DFT results

With DFT (PBEsol), we obtain for VGe2 (P6222) (on the lattice of TiGe2) (remark: doubtful) a spin polarization near the Fermi level of 6.08 % and a largest atomic spin magnetic moment of 0.123 μ_B. Calculations on VFeSb (P63/mmc) (-1.5% uniaxial strain along [1-100]) with MS-PBEl (remark: doubtful) yield a spin polarization near the Fermi level of 22.42 % and a largest atomic spin magnetic moment of 1.075 μ_B. Calculations on corundum-type vanadium sesquioxide (R-3c, rhombohedral) (uniaxial [0001] strain of +1.6%) with DFT (r2SCAN) (remark: doubtful: two programs disagree under PBEsol) yield a spin polarization near the Fermi level of 100 %. Calculations on SnCoMn2 (F-43m, cubic) ((111) plane strained biaxially by +2%) with DFT (r2SCAN) (remark: doubtful: the run may have ended in a false, metastable or unconverged electronic or spin state) yield a spin polarization near the Fermi level of 81.97 % and a largest atomic spin magnetic moment of 3.932 μ_B. With rVV10, we obtain for DyGeTe3 (P-31m, trigonal) a spin polarization near the Fermi level of -74.48 % and a largest atomic spin magnetic moment of 4.702 μ_B. Calculations on CuTi3 (Fm-3m, cubic) with LAK yield a spin polarization near the Fermi level of -4.13 % and a largest atomic spin magnetic moment of 1.515 μ_B. With DFT (PBEsol), we obtain for Ti3Ta2N5 (P-6m2, hexagonal) (in the Ta2W3N5 lattice) a spin polarization near the Fermi level of -4.00 % and a largest atomic spin magnetic moment of 0.351 μ_B. Calculations on NiPdAg3 (P2/m, monoclinic) (at 16 gigapascals) with DFT (PBEsol) (remark: doubtful) yield a spin polarization near the Fermi level of -5.56 % and a largest atomic spin magnetic moment of 0.072 μ_B. With HSE12, we obtain for V3Zr3C5N (P4/mmm, tetragonal) (remark: doubtful) a spin polarization near the Fermi level of 39.43 %. With DFT (PBEsol), we obtain for AuNi4Yb (F-43m, cubic) a spin polarization near the Fermi level of -51.45 % and a largest atomic spin magnetic moment of 0.297 μ_B.